Computed values

* Ba(AsF6)2 (P-4m2): DD-r2SCANH with spin-orbit coupling minimum direct energy gap less the fundamental gap with the dielectric-dependent hybrid DD-r²SCANH 0.00 eV
* thallium gallium oxide TlGaO2 (P2_12_12_1, orthorhombic): DD-r2SCANH with spin-orbit coupling minimum direct energy gap less the fundamental gap with the dielectric-dependent hybrid DD-r²SCANH 0.10 eV